An In atom (bonded to 6 O at 2.15 to 2.27 Å) in amorphous indium gallium zinc oxide with an atomic ratio of In:Ga:Zn = 2:1:1 (defect-free, melt-quenched sample 1) was studied in LAK on r2SCAN geometries (remark: such values missed their lab check, which had only other elements; a learned potential made the glass), where its ¹¹⁵In nuclear quadrupole coupling constant (C_Q) equals -137 MHz.